Calculated properties

Q: What does r2SCAN+rVV10 give for the reaction O-H* + TiCl4 → O-TiCl3* + HCl (first ligand exchange) on amorphous HfO2 with 6.7 OH per nm² (1.19 nm² cell) (remark: one patch of a glass that a learned potential made)?
A: The final length of the Ti-O bond formed in the reaction is 1.70 Å.